DFT results

1. rhombohedral AlGa₄P₃As₂ (R3m, No. 160): rMGGAC average electron effective mass 0.37 mₑ
2. Co2NiAl (P4/mmm), -2% uniaxial strain along [110]: r²SCAN a-axis lattice constant 3.396 angstrom, cell parameter along the c axis 3.859 angstrom, ρ 7.596 g/cm^3, average nearest-neighbor distance 2.376 angstrom, shortest Al nearest-neighbour distance 2.376 angstrom, maximum distance from Al to its first-shell neighbors 2.570 angstrom